{"formula": "wurtzite GeC", "sg": "P63mc, hexagonal", "xc": "optB88-vdW", "remark": "doubtful: it includes the strain energy of another functional's geometry", "energy relative to the R3m structure [meV/atom]": 4.29}